First-principles data

We ran r2SCAN on a neutral Rh-site vacancy (next to 2 In and 10 Rh) in InRh₇ (Fm3̄m, no. 225) (32 atoms per supercell) and found that its density of states within about 0.4 eV of the Fermi level is 1.070 states/eV per atom.
We ran HISS on a Sn-for-As substitution in Ba₂As (Pnma, no. 62) (1 out of 8) and found that its density of states within about 0.4 eV of the Fermi level is 0.602 states/eV per atom.